DFT results

Formula & Symmetry & System & Theory & Remark & Result & expt. \\
\hline
Sr$_2$AlNbO$_6$ & Fm-3m & Y at the Nb position, 1 in 4 & DFT-PBEsol & doubtful & substitution energy 4.3 eV & - \\
Mn2FeAl & F-43m & neutral Mn-on-Fe antisite, 32-atom cell, from the pure elements & DFT-r2SCAN & - & formation energy -0.2 eV & - \\
Sc$_5$Co$_4$Cu(110) surface & P4/mmm & 4.3 Å film & optB88-vdW & doubtful: it includes the strain energy of another functional's geometry & surface energy 1.8 J/m2 & - \\
Zr6C5O & C2/m & - & HISS & - & density of states within about 0.4 eV of the Fermi level 0.163 states/eV per atom & - \\
NaAg$_3$ZrSe$_3$S & R3m & - & r²SCAN+rVV10 & - & formation energy -0.8 eV/atom & - \\
Sc$_4$AuSe$_3$(110) surface & P2/c & 9.8 Å film & DFT-PBEsol & - & work function 3.3 eV & - \\
BaRu$_2$BP & I4mm & - & DFT-PBEsol & - & bulk modulus 95 GPa & - \\
K$_2$LiGaAs$_2$ & Cmce & Zn at the Ga position, 1 in 4 & DFT-HSE06 & doubtful: it includes the strain energy of another functional's geometry & substitution energy 1.0 eV & - \\
Cs$_2$RuO$_2$Cl$_4$(100) surface & I4/mmm & 7.2 Å film & DFT-HSE06 & - & surface energy 0.1 J/m2 & - \\
ilmenite-type ZnGeO$_3$ & - & Mn at the Zn position, 1 in 8 & DFT-PBEsol & doubtful & computed widest gap near the Fermi level 1.097 eV & - \\
Nb$_2$Mo$_2$S$_3$Se$_5$ & Cm & - & r²SCAN+D3(BJ) & - & density of states within about 0.4 eV of the Fermi level 0.325 states/eV per atom & - \\
SrHI & P4/nmm & - & HSE06+D3 & - & lattice constant a 4.264 Å; lattice constant c 8.883 Å & a = 4.362, c = 8.433 Å (PbFCl type) \\